Relaxed structures from a DFT study of the reaction PHC(CH3)3* → PH* + H* + CH2C(CH3)2(g) (β-hydride elimination; the group's β H atom goes to a surface Ge atom that is two bonds from its site) at the two atoms of one dimer (Ge-PHC(CH3)3 and Ge-H) on otherwise clean Si(001)-2×1, with its top layer of Ge

They can include metastable forms and reference structures, such as a clean host or a free molecule. Learned potentials proposed many of the starting structures, and made any amorphous part.

A slab (C4Ge16H45PSi96), relaxed in r2SCAN+rVV10 with the first 64 atoms held:
162
Lattice="15.3748 0 0 0 15.3748 0 0 0 27.5" pbc="T T F"
H 1.922 0.789 6
H 5.766 0.789 6
H 9.609 0.789 6
H 13.453 0.789 6
H 1.922 3.055 6
H 5.766 3.055 6
H 9.609 3.055 6
H 13.453 3.055 6
H 1.922 4.633 6
H 5.766 4.633 6
H 9.609 4.633 6
H 13.453 4.633 6
H 1.922 6.899 6
H 5.766 6.899 6
H 9.609 6.899 6
H 13.453 6.899 6
H 1.922 8.476 6
H 5.766 8.476 6
H 9.609 8.476 6
H 13.453 8.476 6
H 1.922 10.742 6
H 5.766 10.742 6
H 9.609 10.742 6
H 13.453 10.742 6
H 1.922 12.32 6
H 5.766 12.32 6
H 9.609 12.32 6
H 13.453 12.32 6
H 1.922 14.586 6
H 5.766 14.586 6
H 9.609 14.586 6
H 13.453 14.586 6
Si 1.922 1.922 6.968
Si 5.766 1.922 6.968
Si 9.609 1.922 6.968
Si 13.453 1.922 6.968
Si 1.922 5.766 6.968
Si 5.766 5.766 6.968
Si 9.609 5.766 6.968
Si 13.453 5.766 6.968
Si 1.922 9.609 6.968
Si 5.766 9.609 6.968
Si 9.609 9.609 6.968
Si 13.453 9.609 6.968
Si 1.922 13.453 6.968
Si 5.766 13.453 6.968
Si 9.609 13.453 6.968
Si 13.453 13.453 6.968
Si 0 1.922 8.327
Si 3.844 1.922 8.327
Si 7.687 1.922 8.327
Si 11.531 1.922 8.327
Si 0 5.766 8.327
Si 3.844 5.766 8.327
Si 7.687 5.766 8.327
Si 11.531 5.766 8.327
Si 0 9.609 8.327
Si 3.844 9.609 8.327
Si 7.687 9.609 8.327
Si 11.531 9.609 8.327
Si 0 13.453 8.327
Si 3.844 13.453 8.327
Si 7.687 13.453 8.327
Si 11.531 13.453 8.327
Si 3.868 0.004 9.698
Si 7.64 0.003 9.697
Si 11.523 0.008 9.699
Si 15.323 0.001 9.686
Si 3.887 3.834 9.674
Si 7.672 3.837 9.672
Si 11.601 3.827 9.662
Si 15.366 3.841 9.686
Si 3.86 7.695 9.677
Si 7.651 7.692 9.677
Si 11.575 7.704 9.659
Si 15.338 7.69 9.68
Si 3.891 11.529 9.693
Si 7.662 11.529 9.689
Si 11.545 11.523 9.705
Si 15.342 11.531 9.691
Si 9.651 3.798 10.911
Si 9.627 7.734 10.916
Si 1.899 0.001 10.967
Si 9.571 0.022 11.013
Si 1.949 3.845 10.968
Si 1.909 7.688 10.963
Si 1.931 11.534 10.963
Si 9.59 11.503 11.01
Si 13.421 0.004 11.116
Si 5.777 3.817 11.095
Si 13.479 3.839 11.116
Si 5.747 7.708 11.1
Si 13.446 7.696 11.107
Si 5.788 11.529 11.14
Si 13.447 11.525 11.133
Si 5.755 0.008 11.152
Si 9.742 5.765 12.097
Si 1.914 1.923 12.305
Si 1.957 5.769 12.305
Si 1.908 9.612 12.297
Si 1.914 13.453 12.304
Si 9.555 13.452 12.306
Si 9.533 1.959 12.362
Si 5.754 5.761 12.424
Si 9.555 9.57 12.36
Si 13.448 1.921 12.523
Si 13.496 5.769 12.49
Si 5.768 9.598 12.548
Si 13.432 9.6 12.534
Si 5.773 13.453 12.541
Si 13.446 13.459 12.517
Si 5.782 1.937 12.564
Si 7.872 5.751 13.4
Si 11.467 5.769 13.685
Si 0.069 1.791 13.805
Si 11.432 1.98 13.789
Si 3.762 2.053 13.798
Si 3.812 5.636 13.794
Si 0.1 5.897 13.783
Si 0.063 9.465 13.796
Si 11.408 9.59 13.797
Si 3.752 9.74 13.78
Si 3.764 13.323 13.797
Si 11.426 13.417 13.766
Si 7.77 13.529 13.827
Si 0.066 13.578 13.799
Si 7.744 1.926 13.938
Si 7.733 9.527 13.902
Ge 2.904 0 14.611
Ge 0.943 3.844 14.605
Ge 2.932 7.68 14.616
Ge 0.922 11.52 14.604
Ge 10.459 0.012 14.672
Ge 10.802 3.921 15.02
Ge 8.313 4.076 15.005
Ge 8.344 7.42 15.005
Ge 10.833 7.626 15.019
Ge 8.303 11.544 15.065
Ge 10.797 11.515 15.063
Ge 8.102 0.001 15.425
Ge 3.328 3.849 15.408
Ge 0.535 7.676 15.414
Ge 3.306 11.524 15.403
Ge 0.521 15.37 15.412
H 6.344 5.772 16.265
H 11.4 3.953 16.434
H 11.405 7.559 16.443
H 7.806 11.587 16.517
H 11.386 11.552 16.48
P 7.707 5.763 16.694
H 3.774 8.656 16.943
H 5.962 9.539 16.864
H 3.831 6.894 17.292
C 3.983 7.9 17.707
C 6.245 8.9 17.694
H 7.254 9.002 18.077
C 5.377 8.044 18.235
H 3.235 8.016 18.497
H 5.523 6.117 19.164
C 5.714 7.168 19.4
H 6.757 7.269 19.695
H 5.08 7.416 20.257

A slab (C4Ge16H43PSi96), relaxed in r2SCAN+rVV10 with the first 64 atoms held:
160
Lattice="15.3748 0 0 0 15.3748 0 0 0 27.5" pbc="T T F"
H 1.922 0.789 6
H 5.766 0.789 6
H 9.609 0.789 6
H 13.453 0.789 6
H 1.922 3.055 6
H 5.766 3.055 6
H 9.609 3.055 6
H 13.453 3.055 6
H 1.922 4.633 6
H 5.766 4.633 6
H 9.609 4.633 6
H 13.453 4.633 6
H 1.922 6.899 6
H 5.766 6.899 6
H 9.609 6.899 6
H 13.453 6.899 6
H 1.922 8.476 6
H 5.766 8.476 6
H 9.609 8.476 6
H 13.453 8.476 6
H 1.922 10.742 6
H 5.766 10.742 6
H 9.609 10.742 6
H 13.453 10.742 6
H 1.922 12.32 6
H 5.766 12.32 6
H 9.609 12.32 6
H 13.453 12.32 6
H 1.922 14.586 6
H 5.766 14.586 6
H 9.609 14.586 6
H 13.453 14.586 6
Si 1.922 1.922 6.968
Si 5.766 1.922 6.968
Si 9.609 1.922 6.968
Si 13.453 1.922 6.968
Si 1.922 5.766 6.968
Si 5.766 5.766 6.968
Si 9.609 5.766 6.968
Si 13.453 5.766 6.968
Si 1.922 9.609 6.968
Si 5.766 9.609 6.968
Si 9.609 9.609 6.968
Si 13.453 9.609 6.968
Si 1.922 13.453 6.968
Si 5.766 13.453 6.968
Si 9.609 13.453 6.968
Si 13.453 13.453 6.968
Si 0 1.922 8.327
Si 3.844 1.922 8.327
Si 7.687 1.922 8.327
Si 11.531 1.922 8.327
Si 0 5.766 8.327
Si 3.844 5.766 8.327
Si 7.687 5.766 8.327
Si 11.531 5.766 8.327
Si 0 9.609 8.327
Si 3.844 9.609 8.327
Si 7.687 9.609 8.327
Si 11.531 9.609 8.327
Si 0 13.453 8.327
Si 3.844 13.453 8.327
Si 7.687 13.453 8.327
Si 11.531 13.453 8.327
Si 3.868 0.004 9.696
Si 7.642 0.004 9.698
Si 11.52 0.009 9.702
Si 15.325 0.001 9.684
Si 3.888 3.834 9.673
Si 7.674 3.837 9.675
Si 11.6 3.826 9.664
Si 15.367 3.841 9.684
Si 3.858 7.695 9.674
Si 7.65 7.692 9.677
Si 11.573 7.704 9.66
Si 15.339 7.69 9.678
Si 3.892 11.528 9.693
Si 7.664 11.53 9.691
Si 11.544 11.523 9.707
Si 15.344 11.531 9.69
Si 9.653 3.792 10.919
Si 9.626 7.737 10.92
Si 1.9 0 10.966
Si 9.57 0.024 11.023
Si 1.949 3.843 10.966
Si 1.908 7.688 10.964
Si 1.932 11.534 10.963
Si 9.591 11.51 11.017
Si 5.753 0.008 11.148
Si 13.423 0.002 11.113
Si 5.777 3.815 11.094
Si 13.481 3.838 11.113
Si 5.742 7.71 11.094
Si 13.447 7.694 11.104
Si 5.788 11.53 11.14
Si 13.449 11.524 11.13
Si 9.738 5.762 12.099
Si 1.916 1.922 12.304
Si 1.955 5.766 12.303
Si 1.907 9.612 12.296
Si 1.915 13.453 12.304
Si 9.55 13.452 12.322
Si 9.53 1.963 12.384
Si 5.746 5.764 12.417
Si 9.55 9.578 12.367
Si 13.459 1.92 12.517
Si 13.5 5.767 12.486
Si 5.764 9.596 12.543
Si 13.437 9.599 12.529
Si 5.771 13.456 12.539
Si 13.453 13.458 12.512
Si 5.78 1.935 12.562
Si 7.862 5.758 13.394
Si 11.476 5.765 13.683
Si 0.074 1.789 13.805
Si 11.454 1.971 13.794
Si 3.763 2.052 13.798
Si 3.809 5.637 13.792
Si 0.1 5.894 13.782
Si 0.064 9.465 13.796
Si 11.419 9.584 13.793
Si 3.752 9.742 13.779
Si 3.764 13.324 13.797
Si 11.443 13.414 13.769
Si 7.758 13.544 13.832
Si 0.069 13.577 13.798
Si 7.732 1.912 13.944
Si 7.724 9.523 13.902
Ge 2.904 0 14.612
Ge 0.944 3.843 14.606
Ge 2.928 7.682 14.608
Ge 0.922 11.519 14.604
Ge 10.483 0.007 14.678
Ge 10.775 3.911 14.989
Ge 8.271 4.074 14.999
Ge 8.342 7.418 15.004
Ge 10.833 7.622 15.015
Ge 10.782 11.512 15.045
Ge 8.273 11.547 15.06
Ge 8.113 0.001 15.439
Ge 3.33 3.849 15.407
Ge 0.536 7.675 15.41
Ge 3.306 11.525 15.403
Ge 0.52 15.368 15.414
H 6.328 5.788 16.257
H 11.403 7.56 16.44
H 7.784 11.583 16.516
P 7.69 5.766 16.69
H 5.923 9.529 16.833
H 3.734 8.651 16.923
H 3.795 6.889 17.275
C 3.944 7.897 17.688
C 6.205 8.897 17.669
H 7.214 9.004 18.053
C 5.337 8.045 18.216
H 3.194 8.011 18.476
H 5.491 6.126 19.158
C 5.673 7.179 19.389
H 6.714 7.289 19.689
H 5.033 7.428 20.241
